Computed values

When Ti2CN (Cmmm) (+3.6% shear strain between [001] and [100]) is calculated with LDA, the computed band gap is 0.00 eV.
When TiMoVN3 (Imm2, no. 44) (under 6 GPa pressure) is calculated with LDA, the computed band gap is 0.00 eV.
We ran HSE06@PBE on an isolated sheet of In2PBr (under an in-plane biaxial strain of -1.2%) (remark: doubtful: the k-points may have missed a band edge, or a crossing of bands) and found that its computed band gap is 0.58 eV.
When BiSbSe3 (Cc, no. 9) ((100) in-plane biaxial strain of +2%) is calculated with HSE06@PBE, the computed band gap is 1.19 eV.